Relaxed structures from a DFT study of O on N's site near the interface of Al2O3 on GaN(0001)

They can include metastable forms and reference structures, such as a clean host or a free molecule. Learned potentials proposed many of the starting structures, and made any amorphous part.

A periodic cell (Al52Ga75H4N74O80, net moment 1 μB), relaxed in r2SCAN:
285
Lattice="11.4785 0 0 -0.4415 11.47 0 -0.3313 -0.3754 23.6772" pbc="T T T"
N 7.861 5.499 0.042
N 0.794 10.089 0.027
N 8.74 2.459 0.101
N 2.525 4.007 0.074
N 10.954 4.789 0.116
N 6.963 8.556 0.147
N 6.539 0.174 0.223
N 0.337 1.689 0.179
N 4.748 6.267 0.163
N 1.685 7.064 0.243
N 3.906 9.368 0.183
N 10.045 7.835 0.287
N 9.155 10.891 0.277
Ga 5.158 1.484 0.664
Ga 2.158 2.194 0.694
Ga 7.352 3.734 0.655
Ga 4.31 4.469 0.742
Ga 2.544 10.629 0.736
Ga 8.3 0.733 0.842
Ga 10.477 3.009 0.757
Ga 1.226 5.245 0.793
Ga 9.581 6.007 0.79
Ga 6.551 6.755 0.759
Ga 3.48 7.577 0.81
Ga 0.345 8.361 0.825
Ga 5.668 9.832 0.819
Ga 10.968 11.339 0.789
Ga 8.685 9.088 0.878
N 5.185 1.444 2.656
N 2.112 2.203 2.665
N 10.504 2.973 2.711
N 7.395 3.727 2.677
N 4.306 4.492 2.706
N 1.226 5.266 2.736
N 6.53 6.79 2.739
N 3.437 7.565 2.749
N 2.541 10.624 2.701
N 10.955 11.377 2.732
N 8.288 0.694 2.77
N 9.611 6.017 2.76
N 0.354 8.333 2.761
N 8.724 9.095 2.802
N 5.649 9.858 2.757
Ga 3.431 0.937 3.336
Ga 5.631 3.214 3.323
Ga 7.839 5.497 3.272
Ga 4.754 6.272 3.349
Ga 6.508 0.189 3.362
Ga 0.357 1.697 3.353
Ga 8.734 2.481 3.36
Ga 2.546 3.975 3.353
Ga 10.948 4.744 3.377
Ga 1.673 7.046 3.388
Ga 10.061 7.813 3.381
Ga 6.959 8.579 3.397
Ga 3.868 9.36 3.367
Ga 0.797 10.116 3.396
Ga 9.183 10.889 3.392
N 6.522 0.184 5.313
N 3.425 0.936 5.298
N 0.348 1.693 5.313
N 8.745 2.479 5.32
N 5.646 3.232 5.287
N 2.541 3.981 5.314
N 10.936 4.745 5.334
O 7.85 5.516 5.308
N 4.765 6.283 5.306
N 1.663 7.04 5.337
N 10.056 7.806 5.335
N 6.975 8.583 5.342
N 3.869 9.355 5.32
N 0.784 10.106 5.341
N 9.187 10.882 5.341
Ga 4.308 4.496 5.933
Ga -0.085 -0.083 5.995
Ga 8.292 0.675 5.965
Ga 5.181 1.441 5.95
Ga 2.105 2.198 5.975
Ga 10.516 2.956 5.988
Ga 7.39 3.668 5.974
Ga 1.233 5.257 5.99
Ga 9.683 6.043 5.992
Ga 6.479 6.844 5.973
Ga 3.425 7.57 5.953
Ga 0.352 8.327 5.989
Ga 8.749 9.099 5.982
Ga 5.631 9.877 5.961
Ga 2.546 10.629 5.975
N 8.293 0.671 7.916
N 5.176 1.452 7.895
N 2.097 2.198 7.936
N 10.519 2.951 7.944
N 7.415 3.746 7.897
N 4.312 4.511 7.873
N 9.602 6.019 7.914
N 6.545 6.809 7.89
N 3.427 7.572 7.9
N 0.346 8.312 7.941
N 8.766 9.092 7.927
N 5.633 9.881 7.906
N 2.534 10.628 7.923
N -0.073 -0.096 7.95
N 1.215 5.259 7.959
Ga 5.628 3.233 8.514
Ga 2.568 3.975 8.549
Ga 4.762 6.297 8.498
Ga 6.981 8.623 8.525
Ga 3.863 9.363 8.545
Ga 6.512 0.204 8.561
Ga 3.422 0.93 8.588
Ga 0.353 1.666 8.637
Ga 8.743 2.448 8.552
Ga 10.909 4.742 8.59
Ga 7.843 5.528 8.569
Ga 1.676 7.055 8.582
Ga 10.068 7.794 8.596
Ga 0.792 10.084 8.618
Ga 9.197 10.883 8.585
N 5.634 3.255 10.436
N 4.783 6.322 10.415
N 6.487 0.25 10.507
N 3.401 0.926 10.543
N 8.74 2.452 10.485
N 2.602 3.974 10.51
N 7.816 5.534 10.523
N 10.07 7.752 10.546
N 6.99 8.665 10.452
N 3.854 9.375 10.484
N 9.218 10.888 10.53
N 0.347 1.635 10.633
N 10.875 4.744 10.56
N 1.698 7.029 10.565
N 0.803 10.019 10.582
Ga 1.226 5.216 11.009
Ga 10.477 2.927 11.149
Ga 7.394 3.719 11.058
Ga 4.377 4.558 11.076
Ga 6.511 6.87 11.077
Ga 3.489 7.588 11.092
Ga 8.775 9.111 11.098
Ga 5.632 9.924 11.064
Ga 8.279 0.668 11.184
Ga 5.146 1.521 11.175
Ga 2.124 2.212 11.21
Ga 2.539 10.613 11.212
Ga 9.537 6.02 11.284
Ga 0.342 8.238 11.26
Ga -0.509 11.272 11.304
H 8.304 0.615 12.717
O 1.104 5.032 12.841
O 6.584 7.387 12.839
O 4.79 1.945 12.949
O 7.318 3.374 12.881
O 4.777 4.785 12.917
O 3.881 7.509 12.894
O 9.075 8.967 12.927
O 5.339 9.997 12.881
O 1.835 2.458 13.05
O 10.395 3.006 13.088
O 9.03 6.133 13.14
O -0.248 10.711 13.099
O 2.559 10.842 13.097
O 0.225 7.859 13.17
Al 5.604 3.317 13.747
Al 8.142 7.676 13.667
Al 0.51 3.594 13.794
Al 5.295 8.383 13.81
Al 8.729 2.906 13.889
Al 4.026 6.067 13.923
Al 0.838 6.383 13.94
Al 4.171 10.895 13.938
Al 10.571 9.206 14.073
Al 1.133 11.148 14.307
Al 2.843 2.41 14.53
O 8.652 1.336 14.757
O -0.291 5.238 14.829
O 2.425 6.202 14.766
Al 9.339 5.739 14.917
O 6.965 8.624 14.858
O 5.531 0.474 15.013
O 4.116 3.611 14.996
O 4.25 9.422 14.974
O 5.082 6.859 15.066
O 9.648 7.627 15.106
O 0.414 0.794 15.171
O 3.038 0.756 15.227
O 6.646 2.982 15.231
O 8.976 4.019 15.19
O 0.715 9.637 15.237
O 9.442 10.247 15.222
Al 10.143 0.504 15.37
O 1.357 3.156 15.366
Al 7.02 1.178 15.593
O 7.528 5.945 15.656
Al 7.958 9.644 15.947
Al 6.5 7.321 16.129
Al 7.46 4.224 16.292
Al 4.495 0.846 16.5
Al 2.418 6.496 16.513
Al 0.623 1.976 16.634
Al -0.161 5.063 16.631
O 7.25 11.098 16.56
Al 4.344 3.971 16.725
Al 4.068 9.162 16.663
O 10.325 1.435 16.848
O 0.745 6.491 16.913
O 2.583 8.221 16.85
Al 0.978 9.114 16.892
O 9.729 5.829 16.963
Al 9.621 7.615 17.021
O 7.97 8.275 17.087
O 6.142 1.445 17.209
O 3.812 2.376 17.279
O 5.921 4.532 17.369
O 3.231 5.221 17.418
O 5.327 8.06 17.351
O 10.77 8.905 17.436
O -0.025 3.552 17.51
O 3.974 10.758 17.459
O 8.5 3.823 17.776
Al 9.562 2.465 18.026
Al 7.143 0.375 18.08
O 1.507 1.399 18.118
O 1.557 9.865 18.476
Al 9.058 5.365 18.696
O 8.49 1.196 18.76
Al 3.293 2.326 18.965
O 9.696 7.229 19.006
Al 5.07 7.682 19.064
Al 10.265 9.306 19.118
Al 1.527 -0.015 19.208
Al 5.889 4.643 19.196
O 2.129 3.683 19.345
O 8.676 10.127 19.35
O 5.903 10.8 19.252
O -0.634 11.023 19.308
Al 0.306 3.472 19.386
Al 2.925 5.325 19.372
O 4.646 6.017 19.425
O 3.746 8.818 19.423
Al 4.088 10.659 19.357
O 10.56 2.2 19.507
O 10.703 4.963 19.454
O 1.674 6.648 19.461
O 3.393 0.61 19.599
Al 1.943 8.452 19.648
Al 9.858 0.504 19.675
O 4.803 3.278 19.667
O 7.532 5.215 19.703
Al -0.194 6.671 19.814
O 6.499 8.097 19.935
Al 7.109 9.691 19.862
O 0.114 8.509 20.077
O 1.577 -0.275 21.134
O 6.729 2.091 21.336
O 0.534 3.625 21.309
O 3.041 5.138 21.3
O 3.977 10.627 21.321
O 9.318 0.631 21.408
O 3.401 2.29 21.547
Al 5.235 2.942 21.545
O 5.804 4.775 21.53
O 2.039 8.655 21.468
O 8.959 3.861 21.577
Al 7.6 5.134 21.641
O 10.786 6.324 21.556
O 7.237 9.761 21.633
Al 3.163 0.461 21.671
O 8.02 6.922 21.726
O 4.828 7.646 21.74
O 10.021 9.264 21.733
Al 0.474 9.594 21.758
Al 8.345 2.134 21.888
Al 2.232 3.645 21.863
Al 10.606 4.524 21.908
Al 6.63 8.071 21.883
Al 4.475 5.899 21.975
Al 3.664 9.008 22.006
Al 9.628 7.529 22.137
Al 8.761 10.48 22.137
H -0.014 1.292 22.834
H 6.243 -0.231 22.878
H 1.351 6.716 22.9
N 3.092 0.512 23.643
N 5.258 2.866 23.641

A periodic cell (Al52Ga75H4N74O80, charge +1), relaxed in r2SCAN:
285
Lattice="11.4785 0 0 -0.4415 11.47 0 -0.3313 -0.3754 23.6772" pbc="T T T"
N 0.793 10.089 0.035
N 8.738 2.46 0.112
N 2.525 4.008 0.077
N 10.952 4.789 0.121
N 7.86 5.499 0.058
N 6.538 0.175 0.23
N 0.336 1.69 0.185
N 4.748 6.267 0.173
N 1.684 7.064 0.25
N 6.962 8.555 0.155
N 3.904 9.367 0.186
N 10.044 7.833 0.296
N 9.154 10.891 0.282
Ga 5.156 1.483 0.665
Ga 2.158 2.196 0.692
Ga 7.351 3.734 0.658
Ga 4.308 4.468 0.744
Ga 2.544 10.629 0.736
Ga 8.299 0.732 0.843
Ga 10.476 3.01 0.758
Ga 1.225 5.245 0.791
Ga 9.581 6.006 0.792
Ga 6.55 6.755 0.762
Ga 3.479 7.578 0.811
Ga 0.344 8.361 0.826
Ga 5.666 9.832 0.819
Ga 10.967 11.339 0.788
Ga 8.684 9.088 0.879
N 5.186 1.443 2.663
N 2.112 2.204 2.668
N 10.504 2.974 2.716
N 7.396 3.728 2.691
N 4.305 4.491 2.713
N 1.226 5.266 2.739
N 6.53 6.789 2.749
N 2.541 10.623 2.705
N 10.955 11.377 2.735
N 8.288 0.694 2.775
N 9.611 6.016 2.769
N 3.437 7.565 2.753
N 0.354 8.332 2.766
N 8.724 9.095 2.806
N 5.649 9.857 2.76
Ga 3.43 0.937 3.335
Ga 5.63 3.213 3.322
Ga 7.84 5.498 3.265
Ga 4.752 6.272 3.347
Ga 6.508 0.188 3.36
Ga 0.357 1.697 3.351
Ga 8.736 2.48 3.359
Ga 2.545 3.975 3.352
Ga 10.949 4.744 3.376
Ga 1.672 7.045 3.386
Ga 10.062 7.815 3.379
Ga 6.959 8.581 3.395
Ga 3.868 9.36 3.365
Ga 0.797 10.116 3.394
Ga 9.183 10.889 3.39
N 6.522 0.184 5.313
N 3.425 0.937 5.297
N 0.347 1.694 5.312
N 8.745 2.482 5.32
N 5.646 3.235 5.288
N 2.538 3.982 5.314
N 10.933 4.746 5.335
O 7.849 5.517 5.312
N 4.767 6.282 5.305
N 1.663 7.039 5.337
N 10.054 7.805 5.334
N 6.976 8.582 5.341
N 3.87 9.354 5.319
N 0.784 10.105 5.34
N 9.187 10.884 5.34
Ga 5.181 1.44 5.948
Ga 4.305 4.496 5.931
Ga -0.084 -0.083 5.994
Ga 8.292 0.675 5.963
Ga 2.104 2.198 5.975
Ga 10.517 2.956 5.987
Ga 7.388 3.664 5.973
Ga 1.232 5.258 5.99
Ga 9.687 6.046 5.991
Ga 6.475 6.848 5.971
Ga 3.425 7.571 5.952
Ga 0.353 8.326 5.988
Ga 8.75 9.102 5.98
Ga 5.631 9.877 5.959
Ga 2.546 10.629 5.973
N -0.072 -0.096 7.946
N 8.295 0.672 7.91
N 5.178 1.451 7.89
N 2.097 2.199 7.932
N 10.521 2.95 7.94
N 7.417 3.747 7.89
N 4.312 4.51 7.868
N 9.602 6.018 7.908
N 6.548 6.807 7.883
N 3.429 7.571 7.895
N 0.347 8.31 7.936
N 8.767 9.091 7.922
N 5.635 9.879 7.901
N 2.535 10.627 7.919
N 1.215 5.259 7.955
Ga 8.745 2.448 8.549
Ga 5.628 3.233 8.51
Ga 2.569 3.975 8.548
Ga 4.763 6.296 8.495
Ga 6.982 8.623 8.522
Ga 3.864 9.363 8.542
Ga 6.513 0.203 8.558
Ga 3.423 0.93 8.586
Ga 0.354 1.665 8.636
Ga 10.909 4.742 8.588
Ga 7.843 5.528 8.569
Ga 1.678 7.055 8.579
Ga 10.069 7.795 8.594
Ga 0.793 10.083 8.617
Ga 9.198 10.883 8.584
N 5.636 3.256 10.427
N 4.785 6.321 10.409
N 6.99 8.664 10.445
N 6.49 0.249 10.5
N 3.401 0.926 10.536
N 8.741 2.454 10.477
N 2.603 3.976 10.503
N 7.817 5.534 10.517
N 10.071 7.752 10.538
N 3.855 9.376 10.477
N 9.219 10.887 10.525
N 0.348 1.636 10.626
N 10.876 4.745 10.552
N 1.7 7.03 10.556
N 0.803 10.019 10.576
Ga 1.228 5.218 11.008
Ga 10.477 2.928 11.148
Ga 7.394 3.719 11.056
Ga 4.379 4.557 11.073
Ga 6.512 6.869 11.078
Ga 3.492 7.589 11.09
Ga 8.775 9.111 11.097
Ga 5.633 9.923 11.064
Ga 8.281 0.668 11.181
Ga 5.149 1.521 11.17
Ga 2.127 2.213 11.21
Ga 2.54 10.613 11.211
Ga 9.538 6.021 11.283
Ga 0.342 8.239 11.258
Ga -0.508 11.271 11.304
H 8.316 0.616 12.713
O 1.102 5.036 12.835
O 6.59 7.389 12.835
O 4.795 1.942 12.938
O 7.32 3.372 12.873
O 4.779 4.784 12.909
O 3.887 7.509 12.886
O 9.079 8.966 12.921
O 5.339 10 12.876
O 1.836 2.46 13.044
O 10.395 3.008 13.078
O 9.037 6.132 13.131
O -0.245 10.714 13.095
O 2.559 10.839 13.089
O 0.228 7.858 13.159
Al 5.605 3.313 13.744
Al 8.147 7.677 13.669
Al 0.508 3.598 13.794
Al 5.3 8.387 13.81
Al 8.728 2.906 13.889
Al 4.032 6.068 13.918
Al 0.842 6.385 13.94
Al 4.169 10.899 13.938
Al 10.574 9.208 14.075
Al 1.136 11.145 14.311
Al 2.84 2.407 14.528
O 8.654 1.332 14.748
O -0.286 5.236 14.825
O 2.432 6.201 14.758
Al 9.344 5.737 14.915
O 6.968 8.626 14.853
O 5.535 0.476 15.008
O 4.118 3.606 14.988
O 4.253 9.425 14.971
O 5.086 6.861 15.061
O 9.649 7.627 15.099
O 3.045 0.749 15.215
O 0.42 0.788 15.18
O 6.653 2.982 15.222
O 8.98 4.02 15.186
O 0.712 9.626 15.23
O 9.443 10.25 15.218
Al 10.146 0.507 15.372
O 1.358 3.152 15.36
Al 7.024 1.178 15.59
O 7.533 5.948 15.648
Al 7.96 9.646 15.944
Al 6.504 7.322 16.127
Al 7.461 4.227 16.285
Al 4.5 0.847 16.497
Al 2.426 6.502 16.506
Al 0.624 1.985 16.638
Al -0.151 5.076 16.631
O 7.253 11.1 16.56
Al 4.339 3.971 16.718
Al 4.074 9.167 16.661
O 10.324 1.456 16.841
O 2.593 8.225 16.848
O 0.745 6.52 16.885
Al 0.977 9.096 16.888
O 9.734 5.829 16.962
Al 9.621 7.615 17.02
O 7.971 8.276 17.084
O 6.145 1.449 17.206
O 3.81 2.376 17.272
O 5.918 4.534 17.358
O 3.223 5.219 17.414
O 5.33 8.061 17.35
O 10.766 8.907 17.435
O 0.001 3.57 17.514
O 3.976 10.761 17.46
O 8.498 3.827 17.774
Al 9.547 2.462 18.031
Al 7.139 0.373 18.079
O 1.512 1.406 18.124
O 1.554 9.859 18.474
Al 9.058 5.366 18.697
O 8.486 1.191 18.765
Al 3.284 2.322 18.956
O 9.694 7.225 19.007
Al 5.07 7.681 19.063
Al 10.267 9.311 19.114
Al 1.528 -0.017 19.206
Al 5.886 4.641 19.182
O 5.902 10.799 19.254
O -0.634 11.028 19.307
Al 0.305 3.473 19.386
O 2.132 3.682 19.361
Al 2.923 5.327 19.373
O 4.645 6.014 19.424
O 3.745 8.816 19.431
O 8.679 10.126 19.367
Al 4.088 10.658 19.359
O 10.556 2.204 19.504
O 10.697 4.962 19.468
O 1.666 6.647 19.457
O 3.392 0.61 19.604
Al 1.939 8.45 19.649
Al 9.858 0.506 19.681
O 4.804 3.276 19.665
O 7.526 5.211 19.705
Al -0.2 6.673 19.821
O 6.495 8.096 19.941
Al 7.107 9.691 19.867
O 0.109 8.511 20.082
O 1.576 -0.277 21.139
O 0.531 3.619 21.317
O 3.038 5.144 21.307
O 3.977 10.627 21.328
O 9.321 0.634 21.417
O 6.725 2.085 21.35
Al 5.232 2.942 21.538
O 5.801 4.771 21.546
O 2.035 8.65 21.473
O 3.407 2.29 21.559
O 8.953 3.861 21.587
Al 7.596 5.132 21.636
O 10.785 6.325 21.566
O 7.234 9.76 21.641
Al 3.164 0.461 21.669
O 8.017 6.918 21.735
O 10.022 9.263 21.749
O 4.828 7.643 21.751
Al 0.472 9.593 21.759
Al 8.343 2.134 21.894
Al 2.232 3.645 21.858
Al 10.603 4.523 21.905
Al 6.627 8.07 21.884
Al 4.474 5.898 21.982
Al 3.662 9.006 22.004
Al 9.626 7.528 22.143
Al 8.76 10.479 22.137
H -0.016 1.294 22.841
H 6.242 -0.23 22.885
H 1.35 6.717 22.906
N 3.091 0.513 23.65
N 5.259 2.866 23.658

A periodic cell (Al52Ga75H4N74O80, charge +1), relaxed in HSE06:
285
Lattice="11.4785 0 0 -0.4415 11.47 0 -0.3313 -0.3754 23.6772" pbc="T T T"
N 0.792 10.089 0.041
N 8.738 2.458 0.121
N 2.524 4.006 0.077
N 10.952 4.788 0.126
N 7.858 5.499 0.067
N 6.537 0.174 0.239
N 0.334 1.689 0.196
N 4.745 6.268 0.179
N 6.96 8.556 0.161
N 3.902 9.367 0.188
N 1.681 7.064 0.258
N 10.043 7.832 0.299
N 9.153 10.891 0.282
Ga 5.155 1.483 0.67
Ga 2.158 2.196 0.696
Ga 7.349 3.734 0.662
Ga 4.306 4.47 0.746
Ga 2.543 10.629 0.737
Ga 8.299 0.729 0.847
Ga 10.476 3.01 0.765
Ga 1.225 5.244 0.794
Ga 9.581 6.006 0.793
Ga 6.548 6.756 0.764
Ga 3.477 7.579 0.815
Ga 0.342 8.361 0.83
Ga 5.663 9.831 0.823
Ga 10.965 11.339 0.793
Ga 8.683 9.088 0.879
N 5.184 1.443 2.668
N 2.112 2.204 2.672
N 10.503 2.974 2.722
N 7.394 3.728 2.695
N 4.303 4.492 2.716
N 1.226 5.265 2.743
N 2.54 10.624 2.708
N 10.954 11.377 2.739
N 8.288 0.694 2.779
N 9.61 6.017 2.772
N 6.529 6.789 2.752
N 3.436 7.566 2.758
N 0.352 8.332 2.77
N 8.723 9.095 2.807
N 5.647 9.857 2.765
Ga 3.429 0.937 3.338
Ga 5.628 3.214 3.324
Ga 7.839 5.499 3.265
Ga 6.507 0.188 3.363
Ga 0.356 1.697 3.355
Ga 8.735 2.479 3.362
Ga 2.544 3.975 3.355
Ga 10.949 4.745 3.379
Ga 4.75 6.272 3.35
Ga 1.671 7.046 3.389
Ga 10.06 7.815 3.381
Ga 6.958 8.581 3.397
Ga 3.866 9.361 3.369
Ga 0.796 10.116 3.397
Ga 9.182 10.889 3.393
N 6.521 0.185 5.315
N 3.424 0.938 5.301
N 0.347 1.694 5.316
N 8.743 2.483 5.323
N 5.645 3.236 5.291
N 2.537 3.983 5.317
N 10.932 4.747 5.338
O 7.849 5.519 5.313
N 4.766 6.283 5.309
N 1.662 7.039 5.34
N 10.053 7.806 5.337
N 6.975 8.582 5.343
N 3.869 9.355 5.322
N 0.783 10.106 5.343
N 9.187 10.884 5.344
Ga 5.181 1.441 5.95
Ga 4.304 4.497 5.933
Ga -0.084 -0.082 5.996
Ga 8.292 0.676 5.964
Ga 2.103 2.199 5.977
Ga 10.517 2.957 5.988
Ga 7.387 3.666 5.973
Ga 1.232 5.259 5.992
Ga 9.687 6.047 5.993
Ga 6.474 6.85 5.973
Ga 3.424 7.572 5.954
Ga 0.352 8.328 5.989
Ga 8.749 9.102 5.982
Ga 5.63 9.878 5.959
Ga 2.545 10.63 5.976
N -0.072 -0.094 7.948
N 8.295 0.674 7.911
N 5.177 1.453 7.892
N 2.097 2.2 7.934
N 10.521 2.953 7.94
N 7.416 3.751 7.888
N 4.311 4.512 7.87
N 9.601 6.02 7.909
N 6.547 6.808 7.885
N 3.429 7.572 7.898
N 0.347 8.311 7.938
N 8.767 9.092 7.924
N 5.635 9.88 7.901
N 2.535 10.629 7.921
N 1.214 5.26 7.957
Ga 8.744 2.452 8.546
Ga 5.628 3.235 8.51
Ga 4.763 6.297 8.498
Ga 6.982 8.624 8.523
Ga 3.864 9.365 8.543
Ga 6.513 0.203 8.556
Ga 3.422 0.931 8.587
Ga 0.353 1.668 8.637
Ga 2.568 3.977 8.55
Ga 10.909 4.744 8.59
Ga 7.843 5.53 8.571
Ga 1.678 7.056 8.581
Ga 10.068 7.796 8.594
Ga 0.793 10.085 8.618
Ga 9.198 10.884 8.584
N 5.635 3.259 10.426
N 4.787 6.321 10.412
N 6.991 8.668 10.446
N 6.49 0.25 10.497
N 3.4 0.929 10.537
N 8.741 2.462 10.472
N 2.601 3.979 10.505
N 7.816 5.536 10.518
N 10.071 7.754 10.538
N 3.855 9.378 10.477
N 9.22 10.888 10.526
N 0.346 1.639 10.628
N 10.876 4.748 10.553
N 1.701 7.031 10.557
N 0.804 10.019 10.578
Ga 1.226 5.22 11.012
Ga 7.393 3.721 11.057
Ga 4.378 4.557 11.078
Ga 6.514 6.874 11.079
Ga 3.494 7.59 11.087
Ga 8.776 9.112 11.098
Ga 5.632 9.925 11.064
Ga 8.282 0.676 11.17
Ga 5.151 1.522 11.165
Ga 2.125 2.217 11.212
Ga 10.475 2.931 11.151
Ga 2.541 10.616 11.213
Ga 9.537 6.024 11.282
Ga 0.342 8.238 11.259
Ga -0.507 11.272 11.303
H 8.323 0.645 12.708
O 1.091 5.037 12.837
O 6.597 7.397 12.834
O 4.807 1.936 12.931
O 7.317 3.375 12.873
O 4.766 4.777 12.92
O 3.896 7.51 12.882
O 9.085 8.965 12.921
O 5.334 10 12.876
O 1.837 2.467 13.047
O 10.391 3.011 13.079
O 9.038 6.138 13.133
O -0.239 10.714 13.095
O 2.56 10.839 13.094
O 0.23 7.855 13.161
Al 5.6 3.302 13.747
Al 8.153 7.68 13.671
Al 0.504 3.598 13.794
Al 5.305 8.389 13.809
Al 8.719 2.905 13.892
Al 4.038 6.078 13.915
Al 0.839 6.383 13.946
Al 4.168 10.896 13.941
Al 10.578 9.211 14.074
Al 1.134 11.138 14.317
Al 2.829 2.402 14.539
O 8.656 1.332 14.75
O -0.288 5.236 14.828
O 2.437 6.201 14.754
Al 9.339 5.74 14.917
O 6.974 8.627 14.852
O 5.532 0.476 15.009
O 4.119 3.582 15
O 4.26 9.425 14.974
O 5.091 6.869 15.056
O 9.641 7.626 15.102
O 3.042 0.747 15.221
O 0.421 0.782 15.189
O 6.659 2.979 15.22
O 8.973 4.025 15.182
O 0.707 9.621 15.234
O 9.448 10.252 15.216
Al 10.147 0.508 15.375
O 1.348 3.148 15.361
Al 7.024 1.173 15.587
O 7.531 5.949 15.664
Al 7.969 9.643 15.938
Al 6.506 7.329 16.124
Al 7.462 4.226 16.287
Al 4.502 0.842 16.498
Al 2.43 6.496 16.503
Al 0.623 1.983 16.645
Al -0.152 5.077 16.632
O 7.26 11.097 16.551
Al 4.34 3.957 16.727
Al 4.075 9.162 16.662
O 10.327 1.464 16.838
O 2.594 8.219 16.844
O 0.749 6.52 16.874
Al 0.972 9.078 16.888
O 9.736 5.827 16.964
Al 9.614 7.609 17.024
O 7.97 8.281 17.082
O 6.15 1.437 17.2
O 3.813 2.365 17.288
O 5.917 4.519 17.365
O 3.225 5.213 17.414
O 5.329 8.057 17.353
O 10.762 8.898 17.439
O 0.007 3.574 17.517
O 3.977 10.756 17.462
O 8.502 3.826 17.775
Al 9.547 2.459 18.032
Al 7.143 0.361 18.07
O 1.505 1.407 18.136
O 1.545 9.849 18.474
Al 9.06 5.359 18.701
O 8.49 1.179 18.756
Al 3.286 2.32 18.971
O 9.691 7.213 19.006
Al 5.066 7.683 19.066
Al 10.272 9.314 19.116
Al 1.528 -0.023 19.207
Al 5.886 4.639 19.187
O 5.905 10.794 19.25
O -0.636 11.029 19.311
Al 0.305 3.47 19.386
O 2.133 3.681 19.371
Al 2.924 5.325 19.376
O 4.645 6.014 19.423
O 3.74 8.815 19.433
O 8.683 10.121 19.384
Al 4.087 10.654 19.358
O 10.55 2.204 19.503
O 10.697 4.957 19.471
O 1.662 6.645 19.458
O 3.388 0.603 19.605
Al 9.856 0.506 19.685
O 4.804 3.279 19.676
O 7.527 5.201 19.71
Al 1.933 8.448 19.652
Al -0.207 6.668 19.822
Al 7.107 9.691 19.875
O 6.486 8.102 19.95
O 0.103 8.505 20.087
O 1.576 -0.283 21.14
O 0.53 3.62 21.319
O 3.042 5.142 21.309
O 3.973 10.623 21.327
O 9.314 0.634 21.419
O 6.726 2.099 21.363
Al 5.232 2.949 21.547
O 2.031 8.649 21.473
O 3.406 2.286 21.558
O 8.953 3.861 21.598
O 5.801 4.775 21.553
Al 7.595 5.13 21.642
O 10.777 6.322 21.567
O 7.235 9.757 21.647
Al 3.161 0.456 21.67
O 8.012 6.917 21.741
O 4.825 7.643 21.757
O 10.025 9.261 21.758
Al 0.471 9.592 21.764
Al 8.341 2.136 21.905
Al 2.233 3.644 21.855
Al 10.603 4.522 21.908
Al 6.624 8.069 21.89
Al 4.473 5.898 21.987
Al 3.656 9.005 22.003
Al 9.622 7.527 22.146
Al 8.761 10.477 22.137
H 6.241 -0.233 22.897
H -0.019 1.294 22.854
H 1.346 6.718 22.917
N 3.09 0.513 23.654
N 5.256 2.866 23.667
